Q: What does r²SCAN+D3(BJ)+SOC give for TaRh2B4 [Immm, No. 71] (+1.5% [001] uniaxial strain)?
A: The mean density of states in a window of roughly ±0.2 eV centred on E_F is 0.209 states/eV per atom, the strain energy per atom is 2.938 meV atom⁻¹ and the uniaxial normal stress (compression negative) is 6.827 GPa.

Q: What does r2SCAN meta-GGA give for Ti4C5 [I4/m, No. 87] (same cell size and shape as Ti4N5)?
A: The mean density of states in a window of roughly ±0.2 eV centred on E_F is 0.344 states/eV per atom.

Task: estimate the optB88-vdW result for NiAs-type IrSn [P63/mmc, No. 194] ((11-20) biaxial strain, ε = +0.5%).
Answer: mean density of states in a window of roughly ±0.2 eV centred on E_F 0.392 states/eV per atom, mean magnitude of the group velocity on the Fermi surface 7.724 10⁵ m/s, strain energy per atom 0.571 meV atom⁻¹ and mean in-plane normal stress in the tension-positive convention 0.929 GPa

Q: What does WC give for TiNbZn2 [P4/mmm] (+2% uniaxial strain along [100], other dimensions held)?
A: The mean density of states in a window of roughly ±0.2 eV centred on E_F is 0.704 states/eV per atom and the mean magnitude of the group velocity on the Fermi surface is 3.693 10⁵ m/s.

Q: What does DFT-LDA give for Ga3AlN3As [Cm, No. 8]?
A: The mean density of states in a window of roughly ±0.2 eV centred on E_F is 0.055 states/eV per atom.

Q: What does HSE06 hybrid DFT give for VCuNi [P-6m2] (on the lattice of VPtNi)?
A: The mean density of states in a window of roughly ±0.2 eV centred on E_F is 0.599 states/eV per atom and the spin polarization around the Fermi energy is 29.35 %.

Q: What does HSE06 hybrid DFT give for Ti3Ir2NiAl3 [P-62m, No. 189] (+4.5% (0001) biaxial strain, out-of-plane dimension fixed)?
A: The mean density of states in a window of roughly ±0.2 eV centred on E_F is 0.143 states/eV per atom, the strain energy per atom is 77.02 meV atom⁻¹ and the mean in-plane normal stress in the tension-positive convention is 16.78 GPa.

Q: What does HSE06 hybrid DFT give for ordered Hf0.5Zr0.5Ni2B2 [Cmmm, No. 65]?
A: The mean density of states in a window of roughly ±0.2 eV centred on E_F is 0.340 states/eV per atom.

Task: estimate the HSE06+D3(BJ) result for MgTaI4 [R-3m] (remark: doubtful: a missing or small moment may come from starting with too little spin, or none).
Answer: mean density of states in a window of roughly ±0.2 eV centred on E_F 0.289 states/eV per atom

Task: estimate the HSE03+SOC result for ScMo5 [Cmmm, No. 65].
Answer: mean density of states in a window of roughly ±0.2 eV centred on E_F 0.479 states/eV per atom

Q: What does AM05 give for HfPtPdAu [I-4m2] (on the lattice of HfPtPdCu)?
A: The mean density of states in a window of roughly ±0.2 eV centred on E_F is 0.268 states/eV per atom and the mean magnitude of the group velocity on the Fermi surface is 6.969 10⁵ m/s.

Q: What does r2SCAN meta-GGA give for TiTaMg2 [P4/mmm, No. 123] (same cell size and shape as TiTaIn2)?
A: The mean density of states in a window of roughly ±0.2 eV centred on E_F is 0.720 states/eV per atom, the mean magnitude of the group velocity on the Fermi surface is 3.693 10⁵ m/s, the spin polarization around the Fermi energy is 0.70 % and the maximum local spin moment is 1.067 Bohr magnetons.